Calculated properties

HSE06-D3(BJ)//r2SCAN+rVV10 predicts that the etch step (*Si)2(*SiH)Si(OH) + H2O(g) → (*Si)(*SiH)Si(OH)2 + *SiH (H2O breaking the Si-Si back bond) on Si(100)-(2×1) with one OH and one H on each dimer, all OH on the same side of the dimer row (1.18 nm² cell) (remark: not checked against measurements) has a pre-reaction adsorption energy, negative for a bound state of -0.66 eV and a ΔE_rxn (separated reactants → product) of -0.40 eV.